Calculated properties

[PBE] WO3 (Pm-3m), +1% biaxial strain in the (001) plane: lowest zone-center optical phonon frequency (negative if imaginary) = -326.6 1/cm
[r²SCAN] ordered Sc0.8Ga0.2N (C2/m, no. 12): lowest zone-center optical phonon frequency (negative if imaginary) = 112.5 1/cm
[PBEsol] Al2CS (P3m1, no. 156): lowest zone-center optical phonon frequency (negative if imaginary) = 143.9 1/cm
[PET-OMat-S (machine-learned potential)] TiNb3CN3 (P4/mmm, no. 123): lowest zone-center optical phonon frequency (negative if imaginary) = -194.7 1/cm
[PET-MAD-S 1.6 (machine-learned potential)] ordered Cd0.5Hg0.5S0.5Se0.5 (R3m, no. 160), -3% biaxial strain parallel to (0001): lowest zone-center optical phonon frequency (negative if imaginary) = 24.25 1/cm
[PET-OMAD-S+D3(BJ) (machine-learned potential)] θ-Al2O3 (C2/m): lowest zone-center optical phonon frequency (negative if imaginary) = 194.3 1/cm
[PBEsol] CdZnGe2O6 (R3): lowest zone-center optical phonon frequency (negative if imaginary) = 109.3 1/cm, average high-frequency dielectric constant = 4.570, direction-averaged n(0) = 2.138, optical birefringence (extraordinary minus ordinary) = -0.025
[EAM (force field)] AgCuAl2 (P2/m, no. 10), +1.2% biaxial strain parallel to (001) (remark: doubtful: it relaxed to a cell whose proportions differ from the given one's by over 8%): lowest zone-center optical phonon frequency (negative if imaginary) = 91.47 1/cm
[PBEsol] AuBiIn (F-43m): lowest zone-center optical phonon frequency (negative if imaginary) = 88.35 1/cm
[PET-OMat-S+D3(BJ) (machine-learned potential)] GaS (gallium monosulfide), ultrathin sheet: lowest zone-center optical phonon frequency (negative if imaginary) = 68.76 1/cm
[PBE+D3(BJ)] InP (indium monophosphide), under uniaxial strain of +1% in the [111] direction: lowest zone-center optical phonon frequency (negative if imaginary) = 295.8 1/cm
[MACE-MPA-0 (machine-learned potential)] Pb2HgGa2O6 (R-3m): lowest zone-center optical phonon frequency (negative if imaginary) = -110.8 1/cm
[RPBE] TiSi (titanium monosilicide) (Cmmm, no. 65): lowest zone-center optical phonon frequency (negative if imaginary) = 127.0 1/cm
[revPBE+D3(BJ)] In2GaSb2P (Cm) (remark: doubtful: the pseudopotential, basis or grid may have caused an error): lowest zone-center optical phonon frequency (negative if imaginary) = 14.17 1/cm
[PBEsol] Tl3Br2I (P-6m2, no. 187), under uniaxial strain of +1% in the [0001] direction: lowest zone-center optical phonon frequency (negative if imaginary) = 29.48 1/cm, average high-frequency dielectric constant = 5.638, direction-averaged n(0) = 2.374
[PBEsol] D022 vanadium trialuminide, ε_biax = +3.6% in the (001) plane, all other strains zero: lowest zone-center optical phonon frequency (negative if imaginary) = 202.0 1/cm
[BLYP+D3] ordered Cd0.5Zn0.5Cl2 (C2/m, no. 12): lowest zone-center optical phonon frequency (negative if imaginary) = 59.44 1/cm
[PBEsol] cubic zinc monosulfide, -2.4% biaxial strain parallel to (001): lowest zone-center optical phonon frequency (negative if imaginary) = 285.7 1/cm
[PBEsol] NiAs-type SnCu (P63/mmc), -4.5% uniaxial strain along [0001]: lowest zone-center optical phonon frequency (negative if imaginary) = 119.2 1/cm
[r²SCAN] ordered W0.25Mo0.75 (Cmmm, no. 65), under uniaxial strain of -4.5% in the [010] direction: lowest zone-center optical phonon frequency (negative if imaginary) = 94.57 1/cm
[PET-OMAD-S (machine-learned potential)] GaAl2PAs2 (I-4m2), +1% biaxial strain in the (001) plane: lowest zone-center optical phonon frequency (negative if imaginary) = 77.64 1/cm
[r²SCAN+D3(BJ)] AgAlSSe (R3m, no. 160), +3% biaxial strain parallel to (0001): lowest zone-center optical phonon frequency (negative if imaginary) = 45.70 1/cm
[r²SCAN] HfN (P63/mmc), -1.6% uniaxial strain along [0001]: lowest zone-center optical phonon frequency (negative if imaginary) = 144.8 1/cm
[rev-vdW-DF2] BAs (boron monoarsenide) (P6_3/mmc, no. 194), +1.5% biaxial strain parallel to (0001): lowest zone-center optical phonon frequency (negative if imaginary) = 26.80 1/cm
[PBE] cubic sodium tetraselenoantimonate: lowest zone-center optical phonon frequency (negative if imaginary) = 50.23 1/cm, optical birefringence (extraordinary minus ordinary) = 0.000
[PBEsol] HgZnSe2 (P3m1): lowest zone-center optical phonon frequency (negative if imaginary) = 29.97 1/cm
[LDA] CsCdI2Br (Pmmm), -1.2% uniaxial strain along [010]: lowest zone-center optical phonon frequency (negative if imaginary) = -26.02 1/cm
[MACE-MPA-0 (machine-learned potential)] SnCdSSe (R3m, no. 160), keeping the SnGeSSe lattice: lowest zone-center optical phonon frequency (negative if imaginary) = 49.67 1/cm
[PBE] LuAlO3 (lutetium orthoaluminate) (R3c, no. 161): lowest zone-center optical phonon frequency (negative if imaginary) = 116.9 1/cm, average high-frequency dielectric constant = 3.935, direction-averaged n(0) = 1.984, optical birefringence (extraordinary minus ordinary) = -0.035 [experimental value: LuAlO3 (Pnma): refractive index = 1.94 (single crystal, at 365 nm, Ce-activated)]
[PBE] TiWMoAl (F-43m, no. 216): lowest zone-center optical phonon frequency (negative if imaginary) = 125.6 1/cm
[PBE] ordered NbAs0.5P0.5 (Imm2, no. 44), +2% biaxial strain parallel to (001): lowest zone-center optical phonon frequency (negative if imaginary) = 149.5 1/cm
[PBE] AgCrSe2 (silver chromium diselenide) (R3m, no. 160), +1% biaxial strain parallel to (0001): lowest zone-center optical phonon frequency (negative if imaginary) = 41.23 1/cm